Calculated properties

| Formula | Case | Functional | Remark | Ta share of the CB edge [%] | Exchange splitting of the conduction band minimum (minority minus majority spin) [eV] |
|---|---|---|---|---|---|
| Ta-substituted InGaZnO4 (R3m, 11.1% of the Zn sublattice, 1.4×10²¹ cm⁻³) | crystal with separate Ga and Zn layers, neutral dopants in a periodic supercell, undoped r2SCAN lattice parameters, C_s site symmetry, without SOC | LAK on r2SCAN geometries | not checked against measurements; another form is close in energy, and other methods may prefer it | 1.0 | 0.029 |